When an N atom (in C11H25HfN3; bonded to 2 C and Hf) of reacted HfCp(NMe2)3 (turned into C11H25HfN3 (with H2 from the slab, on O)) on α-quartz SiO$_2$(0001) surface at a geminal hydroxyl coverage of 9.7 nm⁻² (adsorbed at a surface density of 0.70 × 10¹⁴ per cm²) is calculated with HSE06 ΔSCF on r²SCAN+rVV10 geometries (remark: its lab check passed, but had no case like this; other products may be lower), the core-level N 1s binding energy (from the vacuum level of the adsorbate-free surface, calibrated to one measured line) is 403.99 eV.